Calculated properties

mBEEF predicts that cubic cadmium(II) selenide in F4̄3m (+2.4% equibiaxial strain in (110), other strain components zero) has a hole effective mass mh* harmonically averaged over directions of 0.278 m₀, a strain energy of 8.970 meV/atom and a mean biaxial stress (tension positive) of 2.361 GPa. In experiments on unstrained CdSe (P63mc), the hole mass is 0.6 m_e (density-of-states).

r2SCAN predicts that Al₄HgAs₄Se in R3m has a hole effective mass mh* harmonically averaged over directions of 0.326 m₀.